Simulation summary

According to harmonic transition-state theory on rev-vdW-DF2, the reaction Ru(Me-amd)2(CO)2* → Ru(Me-amd)2(CO)* + CO* on Ru(10-15) precovered with 11.8 H per nm² (1.69 nm² cell, Me-amd: N,N'-dimethylacetamidinate) (remark: this method missed its lab check on clean surfaces' barriers; an adsorbed state may be short-lived; DFT didn't follow the whole path; may be too fast, as any rise to the separated fragments isn't counted) has a log10 of the forward rate constant in s⁻¹ at 200 °C of 8.3, a log10 of the forward rate constant in s⁻¹ at 300 °C of 9.1 and a log10 of the forward rate constant in s⁻¹ at 400 °C of 9.7.
At the harmonic transition-state theory on r2SCAN+rVV10//rev-vdW-DF2 level, the reaction Mo(cyclo[CCHCHCHCHCH])* → Mo* + cyclo[CCHCHCHCHCH]* on Mo/Si-terminated tetragonal MoSi2(110) (remark: the same calculation in rev-vdW-DF2 missed its lab check on barriers; DFT didn't follow the whole path) shows a log10 of the forward rate constant in s⁻¹ at 200 °C of -3.4, a log10 of the forward rate constant in s⁻¹ at 300 °C of -0.6, a log10 of the forward rate constant in s⁻¹ at 400 °C of 1.4 and a log10(k_rev/s⁻¹) at 300 °C, per site at unit coverages of 11.5.
At the harmonic transition-state theory on rev-vdW-DF2 level, the elementary step Ta(CH3)2(NH)Cl2(ad) → Ta(CH3)(NH)Cl2(ad) + CH3(ad) on ε-TaN(10-11) terminated by N atoms (remark: this method missed its lab check on barriers) shows a log10 of the forward rate constant in s⁻¹ at 200 °C of 6.1, a log10 of the forward rate constant in s⁻¹ at 300 °C of 7.4 and a log10 of the forward rate constant in s⁻¹ at 400 °C of 8.3.
At the harmonic transition-state theory on optB88-vdW//rev-vdW-DF2 level, the reaction Ni(CH2CHCH2)(Cp)* → Ni(CH2CHCH)(Cp)* + H* on Si-terminated NiSi2(111) precovered with 2.6 N(CH3)2 per nm² (1.15 nm² cell) (remark: the same calculation in rev-vdW-DF2 missed its lab check on clean surfaces' barriers; may be too fast, as any rise to the separated fragments isn't counted) shows a log10 of the forward rate constant in s⁻¹ at 200 °C of -0.1, a log10 of the forward rate constant in s⁻¹ at 300 °C of 2.3, a log10 of the forward rate constant in s⁻¹ at 400 °C of 4.0 and a decadic logarithm of the reactive sticking coefficient at 300 °C in the absence of blocking by the layer of -3.7.
At the harmonic transition-state theory on optB88-vdW//rev-vdW-DF2 level, the reaction HCOOH* → HCOO* + H* on Rh(211) precovered with 1.7 (EtCp) per nm² (1.78 nm² cell) (remark: the same calculation in rev-vdW-DF2 missed its lab check on clean surfaces' barriers) shows a log10 of the forward rate constant in s⁻¹ at 200 °C of 12.0, a log10 of the forward rate constant in s⁻¹ at 300 °C of 12.2, a log10 of the forward rate constant in s⁻¹ at 400 °C of 12.3 and a log10(k_rev/s⁻¹) at 300 °C, per site at unit coverages of 3.9.
According to harmonic transition-state theory on optB88-vdW//rev-vdW-DF2, dissociation of adsorbed cyclo[CH2CH2CH2CH2CH2CH2CH2CH2] into adsorbed cyclo[CH2CH2CH2CH2CH2CH2CH2CH] and adsorbed H on the Al/Cu-terminated η2-CuAl(001) slab (axis convention b < c < a) (remark: the same calculation in rev-vdW-DF2 missed its lab check on barriers) has a log10 of the forward rate constant in s⁻¹ at 200 °C of -2.1, a log10 of the forward rate constant in s⁻¹ at 300 °C of 0.4, a log10 of the forward rate constant in s⁻¹ at 400 °C of 2.2, a log10(k_rev/s⁻¹) at 300 °C, per site at unit coverages of -0.6 and a base-10 logarithm of the reactive sticking coefficient at 300 °C of -9.9.
At the harmonic transition-state theory on optB88-vdW//rev-vdW-DF2 level, the reaction Al(CH3CH(CH2)CH3)3Cl* → Al(CH3CH(CH2)CH3)3* + Cl* on Al/Cu-terminated θ-CuAl2(101) (remark: the same calculation in rev-vdW-DF2 missed its lab check on barriers) shows a log10 of the forward rate constant in s⁻¹ at 200 °C of 6.8, a log10 of the forward rate constant in s⁻¹ at 300 °C of 7.9, a log10 of the forward rate constant in s⁻¹ at 400 °C of 8.6 and a log10(k_rev/s⁻¹) at 300 °C, per site at unit coverages of 5.9.
At the harmonic transition-state theory on rev-vdW-DF2 level, the reaction Al(acac)(CH3)2* → Al(CH3)2* + acac* on Cu(111) (acac: acetylacetonate) (remark: this method missed its lab check on barriers; DFT didn't follow the whole path) shows a log10 of the forward rate constant in s⁻¹ at 200 °C of -2.8, a log10 of the forward rate constant in s⁻¹ at 300 °C of 0.0, a log10 of the forward rate constant in s⁻¹ at 400 °C of 1.9, a log10(k_rev/s⁻¹) at 300 °C, per site at unit coverages of 11.8 and a base-10 logarithm of the reactive sticking coefficient at 300 °C of -11.1.
At the harmonic transition-state theory on RPBE//rev-vdW-DF2 level, SiH2I2* dissociation to SiH2I* and I* on the Co/Si-terminated CoSi(100) surface at a preadsorbed PF3 coverage of 4.3 nm⁻² (1.17 nm² cell) (remark: only an estimate, as no saddle converged; the reactant is unbound in this method, so this means little) shows a log10 of the forward rate constant in s⁻¹ at 200 °C of -12.6, a log10 of the forward rate constant in s⁻¹ at 300 °C of -8.4 and a log10 of the forward rate constant in s⁻¹ at 400 °C of -5.4.
According to harmonic transition-state theory on r2SCAN+rVV10//rev-vdW-DF2, the dissociation of adsorbed Al(CH3)2Cl into adsorbed Al(CH3)Cl and CH3 on mixed Al/Ir-terminated IrAl(110) precovered with 3.9 aluminum atoms per nm² (1.02 nm² cell) (remark: the same calculation in rev-vdW-DF2 missed its lab check on clean surfaces' barriers; it may split as it lands; the saddle is mainly another motion than the bond's breaking; may be too fast, as any rise to the separated fragments isn't counted; further bonds break past the saddle) has a log10 of the forward rate constant in s⁻¹ at 200 °C of 6.9, a log10 of the forward rate constant in s⁻¹ at 300 °C of 7.8 and a log10 of the forward rate constant in s⁻¹ at 400 °C of 8.5.
According to harmonic transition-state theory on rev-vdW-DF2, the reaction SiH3Cl* → SiH2Cl* + H* on Si-terminated PtSi(011) (axes b < a < c) precovered with 4.4 PF3 per nm² (1.58 nm² cell) (remark: this method missed its lab check on clean surfaces' barriers; the layer rearranges into a lower form than its reference; the layer has a lower arrangement that the search missed; counts from the reactant's rearranged layer; the search may have missed a lower arrangement of the layer) has a log10 of the forward rate constant in s⁻¹ at 200 °C of 10.3, a log10 of the forward rate constant in s⁻¹ at 300 °C of 10.4 and a log10 of the forward rate constant in s⁻¹ at 400 °C of 10.5.
At the harmonic transition-state theory on optB88-vdW//rev-vdW-DF2 level, the reaction Ni(tmeda)Cl2* → NiCl2* + tmeda* on Al-terminated NiAl(100) (tmeda: tetramethylethylenediamine) (remark: the same calculation in rev-vdW-DF2 missed its lab check on barriers; the barrier may be far too high, as the path may not begin at the reactant's lowest pose; it probably has a faster way to split; only an estimate, as no saddle converged) shows a log10 of the forward rate constant in s⁻¹ at 200 °C of 3.4, a log10 of the forward rate constant in s⁻¹ at 300 °C of 5.3, a log10 of the forward rate constant in s⁻¹ at 400 °C of 6.7, a log10(k_rev/s⁻¹) at 300 °C, per site at unit coverages of 5.7 and a base-10 logarithm of the reactive sticking coefficient at 300 °C of 0.0.
According to harmonic transition-state theory on rev-vdW-DF2, OH(ads) → H(ads) + O(ads) on Mo3Si(110) (Si termination) with 17.7 Si nm⁻² preadsorbed (1.35 nm² cell) (remark: this method missed its lab check on clean surfaces' barriers; the search may have missed a lower arrangement of the layer; the barrier may be too low, as DFT didn't follow the whole path) has a log10 of the forward rate constant in s⁻¹ at 200 °C of 4.8, a log10 of the forward rate constant in s⁻¹ at 300 °C of 6.2 and a log10 of the forward rate constant in s⁻¹ at 400 °C of 7.1.
At the harmonic transition-state theory on optB88-vdW//rev-vdW-DF2 level, the surface reaction Si2H6(ads) + Cl(ads) → SiH3SiH2(ads) + HCl(ads) on Si/Ti-terminated Ti5Si3(0001) (remark: the same calculation in rev-vdW-DF2 missed its lab check on barriers; the program warned about an electronic state; a much lower path may exist) shows a log10(kf/s⁻¹) at 200 °C, per site at unit coverages of -20.6, a log10(kf/s⁻¹) at 300 °C, per site at unit coverages of -14.6, a log10(kf/s⁻¹) at 400 °C, per site at unit coverages of -10.4 and a log10(k_rev/s⁻¹) at 300 °C, per site at unit coverages of 5.0.
At the harmonic transition-state theory on rev-vdW-DF2 level, the reaction Ir(hfac)(CO)2* → Ir(CF3C(O)CC(CF3)O)(CO)2* + H* on Ir(111) precovered with 1.2 hfac per nm² (1.61 nm² cell, hfac: hexafluoroacetylacetonate) (remark: this method missed its lab check on clean surfaces' barriers; may be too fast, as any rise to the separated fragments isn't counted) shows a log10 of the forward rate constant in s⁻¹ at 200 °C of 5.8, a log10 of the forward rate constant in s⁻¹ at 300 °C of 7.0, a log10 of the forward rate constant in s⁻¹ at 400 °C of 7.9 and a decadic logarithm of the reactive sticking coefficient at 300 °C in the absence of blocking by the layer of 0.0.
At the harmonic transition-state theory on rev-vdW-DF2 level, the dissociation of Hf(CH3)2* into Hf(CH2)(CH3)* and H* on the Si-terminated HfSi(210) surface (lattice parameters b < c < a) (remark: this method missed its lab check on barriers) shows a log10 of the forward rate constant in s⁻¹ at 200 °C of 3.3, a log10 of the forward rate constant in s⁻¹ at 300 °C of 5.0, a log10 of the forward rate constant in s⁻¹ at 400 °C of 6.2 and a log10(k_rev/s⁻¹) at 300 °C, per site at unit coverages of 7.8.
At the harmonic transition-state theory on r2SCAN+rVV10//rev-vdW-DF2 level, the reaction Si2H6* → 2 SiH3* on Si-terminated C54-TiSi2(111) precovered with 15.4 F per nm² (1.36 nm² cell) (remark: the same calculation in rev-vdW-DF2 missed its lab check on clean surfaces' barriers; the surface itself rearranges; the layer rearranges into a lower form than its reference; it may split as it lands; the layer has a lower arrangement that the search missed; counts from the reactant's rearranged layer; the top may be too high, as its layer is in a higher form than the reactant's; may include a further rebuilding of the surface; only an estimate, as no saddle converged) shows a log10 of the forward rate constant in s⁻¹ at 200 °C of -19.8, a log10 of the forward rate constant in s⁻¹ at 300 °C of -14.0 and a log10 of the forward rate constant in s⁻¹ at 400 °C of -10.0.
At the harmonic transition-state theory on rev-vdW-DF2 level, the reaction Zr(CH3)2Cp2* → Zr(CH3)2(Cp)* + (Cp)* on Al-terminated D023-ZrAl3(110) (remark: this method missed its lab check on barriers; the barrier may be far too high, as the path may not begin at the reactant's lowest pose; the saddle is mainly another motion than the bond's breaking) shows a log10 of the forward rate constant in s⁻¹ at 200 °C of -0.4, a log10 of the forward rate constant in s⁻¹ at 300 °C of 1.9, a log10 of the forward rate constant in s⁻¹ at 400 °C of 3.5, a log10(k_rev/s⁻¹) at 300 °C, per site at unit coverages of -5.8 and a base-10 logarithm of the reactive sticking coefficient at 300 °C of -10.3.
According to harmonic transition-state theory on r2SCAN+rVV10//rev-vdW-DF2, Hf(CH3)* → Hf* + CH3* on the Hf/N-terminated HfN(100) surface (remark: the same calculation in rev-vdW-DF2 missed its lab check on barriers) has a log10 of the forward rate constant in s⁻¹ at 200 °C of 1.1, a log10 of the forward rate constant in s⁻¹ at 300 °C of 3.2, a log10 of the forward rate constant in s⁻¹ at 400 °C of 4.6 and a log10(k_rev/s⁻¹) at 300 °C, per site at unit coverages of 7.6.
According to harmonic transition-state theory on r2SCAN+rVV10//rev-vdW-DF2, the reaction cyclo[CH(SiI3)CHCHCHCH]* → cyclo[CH(SiI2)CHCHCHCH]* + I* on Ni/Si-terminated NiSi(010) (axes b < a < c) (remark: the same calculation in rev-vdW-DF2 missed its lab check on barriers) has a log10 of the forward rate constant in s⁻¹ at 200 °C of 7.4, a log10 of the forward rate constant in s⁻¹ at 300 °C of 8.3, a log10 of the forward rate constant in s⁻¹ at 400 °C of 9.0 and a base-10 logarithm of the reactive sticking coefficient at 300 °C of 0.0.
According to harmonic transition-state theory on RPBE//rev-vdW-DF2, the reaction Si3H8* → SiH3SiH2SiH2* + H* on Si-terminated CoSi2(111) precovered with 2.7 Me-amd per nm² (1.49 nm² cell, Me-amd: N,N'-dimethylacetamidinate) (remark: the layer has a lower arrangement that the search missed; the reactant is unbound in this method, so this means little) has a log10 of the forward rate constant in s⁻¹ at 200 °C of -5.4, a log10 of the forward rate constant in s⁻¹ at 300 °C of -2.5 and a log10 of the forward rate constant in s⁻¹ at 400 °C of -0.4.
According to harmonic transition-state theory on r2SCAN+rVV10//rev-vdW-DF2, the reaction MoCp(CO)2(NO)* → MoCp(CO)(NO)* + CO* on Mo(321) precovered with 6.6 CO per nm² (1.67 nm² cell) (remark: the same calculation in rev-vdW-DF2 missed its lab check on clean surfaces' barriers; the saddle has no imaginary mode on a rigid slab; may be too fast, as any rise to the separated fragments isn't counted) has a log10 of the forward rate constant in s⁻¹ at 200 °C of 8.1, a log10 of the forward rate constant in s⁻¹ at 300 °C of 9.0, a log10 of the forward rate constant in s⁻¹ at 400 °C of 9.6 and a decadic logarithm of the reactive sticking coefficient at 300 °C in the absence of blocking by the layer of 0.0.
At the harmonic transition-state theory on rev-vdW-DF2 level, the reaction H2* → 2 H* on Si-terminated tetragonal WSi2(112) precovered with 12.1 Si per nm² (1.24 nm² cell) (remark: this method missed its lab check on clean surfaces' barriers; the surface itself rearranges) shows a log10 of the forward rate constant in s⁻¹ at 200 °C of 0.8, a log10 of the forward rate constant in s⁻¹ at 300 °C of 2.4, a log10 of the forward rate constant in s⁻¹ at 400 °C of 3.4, a log10(k_rev/s⁻¹) at 300 °C, per site at unit coverages of 1.6 and a base-10 logarithm of the reactive sticking coefficient at 300 °C of -9.2.
According to harmonic transition-state theory on rev-vdW-DF2, the loss of one H atom from adsorbed Pt(CH2CHCH2)2 to the Pt(111) surface, leaving Pt(CH2CHCH2)(CH2CHCH)* and H* (remark: this method missed its lab check on barriers) has a log10 of the forward rate constant in s⁻¹ at 200 °C of 5.4, a log10 of the forward rate constant in s⁻¹ at 300 °C of 6.8, a log10 of the forward rate constant in s⁻¹ at 400 °C of 7.8, a log10(k_rev/s⁻¹) at 300 °C, per site at unit coverages of 5.0 and a base-10 logarithm of the reactive sticking coefficient at 300 °C of 0.0.
At the harmonic transition-state theory on rev-vdW-DF2 level, the step TaF5* + H* → TaF4* + HF* on Al-terminated Al3Ta(110) at a pre-existing H coverage of 17.2 per nm² (1.4 nm² cell) (remark: this method missed its lab check on clean surfaces' barriers; the surface itself rearranges; the barrier may be too high, as the path starts above the reactants' lowest state; the layer rearranges into a higher form than its reference, and a lower one may exist; the search may have missed a lower arrangement of the layer; may include a further rebuilding of the surface; only an estimate, as no saddle converged; may be too fast, as any rise to the separated fragments isn't counted) shows a log10(kf/s⁻¹) at 200 °C, per site at unit coverages of -31.4, a log10(kf/s⁻¹) at 300 °C, per site at unit coverages of -23.9 and a log10(kf/s⁻¹) at 400 °C, per site at unit coverages of -18.6.
According to harmonic transition-state theory on rev-vdW-DF2, the decomposition of Rh(CH2CHCH2)(CO)2* to Rh(CH2CHCH2)(CO)* + CO* on C2H5-covered Al/Rh-terminated RhAl(110) at 4.0 C2H5/nm² (1.01 nm² cell) (remark: this method missed its lab check on clean surfaces' barriers; the layer rearranges into a higher form than its reference, and a lower one may exist; may be too fast, as any rise to the separated fragments isn't counted) has a log10 of the forward rate constant in s⁻¹ at 200 °C of 11.6, a log10 of the forward rate constant in s⁻¹ at 300 °C of 11.8 and a log10 of the forward rate constant in s⁻¹ at 400 °C of 12.0.
At the harmonic transition-state theory on optB88-vdW//rev-vdW-DF2 level, SiF(CH3)3(a) → SiF(CH3)2(a) + CH3(a) on the tungsten (110) surface (remark: the same calculation in rev-vdW-DF2 missed its lab check on barriers; a lower path, on which other bonds change too, may exist; only an estimate, as no saddle converged) shows a log10 of the forward rate constant in s⁻¹ at 200 °C of -2.3, a log10 of the forward rate constant in s⁻¹ at 300 °C of 0.1, a log10 of the forward rate constant in s⁻¹ at 400 °C of 1.8, a log10(k_rev/s⁻¹) at 300 °C, per site at unit coverages of -6.1 and a base-10 logarithm of the reactive sticking coefficient at 300 °C of -10.6.
At the harmonic transition-state theory on r2SCAN+rVV10//rev-vdW-DF2 level, the Si2H6* → SiH3SiH2* + H* step on CsCl-type RuSi(110) with Ru/Si termination and a tmm precoverage of 2.1 nm⁻² (0.97 nm² cell, tmm: trimethylenemethane) (remark: the same calculation in rev-vdW-DF2 missed its lab check on clean surfaces' barriers; an adsorbate has partly split; it may split as it lands) shows a log10 of the forward rate constant in s⁻¹ at 200 °C of 7.4, a log10 of the forward rate constant in s⁻¹ at 300 °C of 8.5 and a log10 of the forward rate constant in s⁻¹ at 400 °C of 9.2.